DFT results

HSE06-D3(BJ)//r²SCAN+rVV10 predicts that surface-chlorinated monoclinic HfO2(-111) (Cl coverage: 9.2 atoms/nm²) (cell area 1.31 nm²) (remark: includes the strain of a crowded layer) has a valence band maximum of the slab relative to vacuum of -8.45 eV and a conduction band edge position of the slab vs. vacuum of -3.81 eV. DFT-LDA gives anatase-type TiO2 with Ti-site co-doping by 1 Ga and 1 P per 8 formula units (space group P1, fully optimized lattice, most stable atomic arrangement found, axes referred to ideal anatase with a ≤ b) (remark: not checked against measurements; includes local shifts around the defects) an average Ti polar off-centering along a of 0.000 Å, a site-averaged Ti polar displacement δ_b of 0.005 Å, an average polar displacement of Ti along c of 0.004 Å and a polarization P from ionic displacements and formal charges of 13.3 μC/cm2. r²SCAN+rVV10 predicts that charge-compensated Be-doped tetragonal Hf0.5Zr0.5O2 (P42/nmc) with Be on 3.12% of cation sites and vacancies on 1.56% of O sites (in-plane cell vectors of the polar phase's (111) plane scaled by +2% biaxial strain, own orientation of lowest energy, one special quasi-random Zr16Hf15BeO63 cell) (remark: the tetragonal cell is distorted, and is tetragonal only on average) has a Bader charge of Be (average) of 1.76 e, a Bader charge of Hf (average) of 2.73 e, a Bader charge of Zr (average) of 2.69 e and a Bader charge of O (average) of -1.36 e. r²SCAN+rVV10 gives the reaction O-H* + InMe3 → O-InMe2* + CH4 (first ligand exchange) on hydroxylated α-Al2O3(0001) with 15.3 bridging OH/nm² (surface supercell of 1.37 nm²) (remark: not checked against measurements) a precursor-state adsorption energy before reaction (negative = bound) of -1.29 eV, an energy change on going from the separated reactants to the separated products of -1.57 eV, an energy of the separated products relative to the separated reactants, at the best site found of -1.67 eV, a reaction energy excluding product desorption (separated reactants to adsorbed products) of -1.77 eV and an E_des (product) of 0.20 eV. scalar-relativistic LDA predicts that a single gas-phase pair of neutral Be and Tl atoms (head-on impact, CM-frame energies, lowest electronic state obtained) (remark: not checked against measurements) has a closest-approach distance at 1000 eV of 0.4029 Å and a closest-approach distance at 3000 eV of 0.2577 Å. scalar-relativistic Hartree-Fock gives a single gas-phase pair of neutral F and W atoms (lowest-energy state found, with respect to the isolated atoms) (remark: not checked against measurements) an energy relative to the separated atoms at R = 0.5 Å of 970.4 eV, an energy relative to the separated atoms at R = 0.6 Å of 527.4 eV and an energy relative to the separated atoms at R = 0.7 Å of 292.8 eV. LC-ωPBE-D3(BJ)/SMD//B3LYP-D4 with no outer waters predicts that the equilibrium in water between reactants [VO(O2)(H2O)4]⁺ + H2O2 and products [VO(H2O2)(O2)(H2O)3]⁺ + H2O (ligand, in any protonation state: peroxide) (remark: not checked against measurements, and ωB97M-V/SMD's mean absolute error on binding constants is 8.1 log units) has a log_10 K (25 °C) of -5.2. rev-vdW-DF2 predicts that cleavage of hydrogen from surface-bound CH3CH2CH3, with CH3CH2CH2 and H both staying adsorbed, on TaSi2(10-12) terminated by silicon (remark: not checked against measurements) has a reaction energy at infinite separation of the adsorbed species of -0.20 eV. transition-state theory on optB88-vdW//r²SCAN+rVV10 predicts that the reaction MoCl5 → MoCl4* + Cl* at a full inhibitor layer of hexafluoroacetylacetone (enol) (bound by Hhfac → C5HO2F6* + ½ H2; 2.6 per nm²) on pristine Mo(110) (10 Pa gas pressure, 1.54 nm² cell) (remark: not checked against measurements; from a constrained structure, not a true saddle; the top may be a constrained point on the way into the layer; with estimated vibrations) has an Arrhenius E_a of the reaction from the adsorbed state at 400 °C of 1.08 eV, a log10 of the rate constant from the adsorbed state in s⁻¹ at 400 °C of 4.1 and a log10 of the forward turnover frequency in s⁻¹ at 400 °C, neglecting the reverse reaction of -5.1. r²SCAN+rVV10//rev-vdW-DF2 gives the surface reaction MoO2Cl2* + SiI3* ⟶ MoO2Cl* + SiClI3* on the Si-terminated tetragonal MoSi2(112) slab (remark: this method puts whole depositions too far uphill; the surface itself rearranges; an adsorbate has partly split) a reaction energy at infinite separation of the adsorbed species of -0.70 eV. r²SCAN+rVV10 gives the reaction [C4H7O2]* + Hf(NMe2)4 → NMe2* + [C4H7O2]Hf(NMe2)3 (Hf(NMe2)4 = tetrakis(dimethylamido)hafnium) at a full inhibitor layer of butanoic acid (bound by nPrCOOH + NH2* → C4H7O2* + NH3; 4.3 per nm²), less one molecule per cell, on amorphous Si3N4 with 4.3 NH2 and 4.3 NH per nm² (1.16 nm² cell) (remark: not checked against measurements; a higher saddle may lie on the way; its edge-sharing tetrahedra may be unusually reactive; one patch of a glass that a learned potential made; the slab has a lower form) a ΔE_TS (vs. separated reactants) of 2.15 eV and a surface reaction barrier starting from the adsorbed state of 2.94 eV. r²SCAN+rVV10 predicts that the reaction Si-Si + H2O → Si-OH + H-Si of one molecule with one Si-Si bond in hydrogenated amorphous silicon carbide (SiC:H) with 42% H (modelled as Si40C44H60) (at one 2.49 Å bond picked for a low product, with the attacked Si bonded to 1 H, 2 C and 1 Si, and the leaving Si to 3 C and 1 Si at angles of 98°, 107° and 135° to the bond, with the molecule beside it, before it reacts) (remark: the glass is a bond-switching model) has a separation between the attacked Si and the departing Si of 2.48 Å, a Si–O distance (attacked atom to the molecule's O) of 5.15 Å, an interatomic distance between the reacting molecule's O and the migrating H of 0.97 Å and a distance between the leaving-group silicon and the transferring hydrogen of 5.96 Å. PBE0-D3(BJ)//ωB97X-D3(BJ) gives the EI fragmentation HONO + e⁻ → [OH]⁺ + NO + 2e⁻ (gas phase) (parent molecule: nitrous acid) an E_th (thermochemical, 0 K) of 15.05 eV. ωB97X-D3(BJ) gives gaseous Ph⁺ (singlet, cation of: phenyl radical) a zero-point vibrational energy (ZPVE) of 2.342 eV. transition-state theory on optB88-vdW//r²SCAN+rVV10 gives the reaction O-H* + CoCp2 → O-Co(C5H5)* + CpH (CoCp2 = bis(cyclopentadienyl)cobalt) on amorphous SiO2 surface with an OH density of 4.1 nm⁻² (10 Pa gas pressure, 1.45 nm² cell) (remark: not checked against measurements; its electronic state is in doubt; one patch of a glass that a learned potential made; other bonds change too; the slab has a lower form) an E_a,des of the gaseous product at 250 °C (Arrhenius) of 1.43 eV and a log10 of the rate coefficient for desorption of the gaseous product in s⁻¹ at 250 °C of 4.9. PBEsol on rescaled r²SCAN geometries predicts that an extra O atom in amorphous Ta2N (in one cell, at the highest saddle of the easiest endless path, with nearby atoms Ta 1.92, Ta 1.97, Ta 2.03 Å away, without zero-point energy) (remark: not checked against measurements; for H in metallic glasses such barriers are mostly above the measured ones; a learned potential made the glass) has an energy barrier to permeation per permeating atom measured from gas-phase O2 (S = 1) of -1.83 eV.